formula & space group & system & functional & volume [Å³/atom] \\
\hline
Au$_{3}$Ag$_{4}$ & Immm & +1.2% uniaxial strain along [010] & r2SCAN & 17 \\